{"compound": "FeB-type LaSi", "space_group": "Pnma", "method": "vdW-DF-cx", "DOS near EF (about ±0.2 eV) [states/eV per atom]": 0.891}
{"compound": "Cd₂SeTe", "space_group": "R3m", "system": "(11-20) slab, 4.5 Å film", "method": "GGA-PBEsol", "ionization potential [eV]": 5.54}
{"compound": "WTiMoS₆", "space_group": "P3m1", "system": "point defect Mo_{Ti}⁰, 36-atom cell", "method": "r2SCAN+D3(BJ)", "remark": "doubtful: the average over energy may be far from the value at the Fermi level itself, and can even change the other way", "DOS near EF (about ±0.4 eV) [states/eV per atom]": 0.215}
{"compound": "LiI", "space_group": "P63mc", "system": "(10-10) surface, 7.9 Å film", "experimental value": "LiI (Fm-3m): electron affinity 1.4 eV", "method": "HSE", "CBM depth below vacuum [eV]": 1.88}